DFT results

Calculations on N substituting for O (site 2 of 3) in LiTaO3 (P-1) (1 in 18) with DFT (r2SCAN) yield a total spin moment m_s of the cell of 1 μB and a largest atomic spin magnetic moment of 0.663 μB.

With DFT (PBEsol), we obtain for the (100) surface of CeCoGe (P4/nmm, no. 129) (4.1 Å thick film) an extent of the slab's atomic coordinates along the surface normal of 2.136 angstrom.

Calculations on a substitutional Ti impurity at the La site (Ti_La) in Rb₂LaBiS₄ (P2/m, no. 10) (substitution level 1/4) with hybrid DFT (HSE06) (remark: doubtful) yield a theoretical max. energy gap near E_F of 2.112 eV.

Calculations on Co₂Cu₅ (Immm, no. 71) with DFT (r2SCAN) yield a V/N of 11.4 Å^3/atom.

With DFT-LDA, we obtain for a (100)-cut slab of MoAlSb (approximately 9 Å thick, with Ga on the outermost Al sites) a work function Φ of 4.45 eV.

Calculations on La₂Pd₄GeAs₃ (P4̄m2, no. 115) with r2SCAN+SOC yield a N(E) within ~0.4 eV of E_F of 0.410 states/eV per atom.

With hybrid DFT (HSE06), we obtain for the (101̄0) surface of Ba₂Au₆Ge₃ (P6̄2m, no. 189) (6.8 Å thick film) a theoretical band gap E_g of 0.00 eV.

With DFT (PBEsol), we obtain for the (110) surface of TiTaIr₂ (P4/mmm, no. 123) (8.2 Å thick film) an E_surf of 2.82 J/m^2.